Computed values

We ran r2SCAN meta-GGA on NdNi₂Al₃ (space group P6/mmm) and found that its dip position in the reflection spectrum is 660 nm and its reflectivity at the bottom of the spectral dip is 44 %.